DFT results

At the PBEsol+D3(BJ) level, ordered In0.5Al0.5S0.25Se0.75 (space group Pm) shows a mean atomic volume of 25 Å³ per atom.
According to r2SCAN+D3(BJ), Cu2MoCl6 (space group R3) has a mean atomic volume of 22 Å³ per atom.